Compound, Space group, Case, experiment, Functional, Static dielectric constant
half-Heusler CoSbTi, -, +1.2% [110] uniaxial strain, -, DFT (PBEsol), 30.8
β-Ge3N4, P63/m, -, Ge3N4 (amorphous): static permittivity 8 (CVD film), r2SCAN meta-GGA, 9.3